Computed values

Formula, Space group, Case, Functional, Remark, Result
C1 S2, "Cmce, no. 64", under an applied pressure of 1.5 GPa, r²SCAN+D3(BJ), doubtful, hole mass (harmonic mean over directions) 0.907 m_e
C4 O2 Se4, "P2_1/c, no. 14", "biaxial ε_∥ = +1.5%, (010) plane", r²SCAN+D4, -, "hole mass (harmonic mean over directions) 3.335 m_e; energy relative to the unstrained cell 0.973 meV/atom; mean in-plane stress, positive in tension 0.500 GPa"
Pb4Cd2Se5Te, P-3m1, -, r2SCAN, -, hole mass (harmonic mean over directions) 0.236 m_e; shear modulus (Hill average) 25.16 GPa; Young's modulus (Hill average) 65.42 GPa; elastic constant C11 84.69 GPa; elastic constant C12 38.03 GPa
BTe, Fmm2, +3.38% shear strain between [010] and [100], HSE06, doubtful, hole mass (harmonic mean over directions) 0.280 m_e
Al1 Li1 Te2, "I-42d, no. 122", using the LiGaTe2 cell parameters, rSCAN, -, hole mass (harmonic mean over directions) 0.465 m_e
ordered CdSe0.5Te0.5, "P-4m2, no. 115", uniaxially strained by +1% along [100], LDA, -, "hole mass (harmonic mean over directions) 0.106 m_e; energy relative to the unstrained cell 0.416 meV/atom; uniaxial stress, positive in tension 0.442 GPa"
Al3GaGe4Se4, R-3m, -, r²SCAN+D3(BJ), -, hole mass (harmonic mean over directions) 0.212 m_e; energy relative to the Pm order -0.925 meV/atom
Pt2 S6 Ti1, "P-31m, no. 162", -, r²SCAN+rVV10, -, hole mass (harmonic mean over directions) 0.559 m_e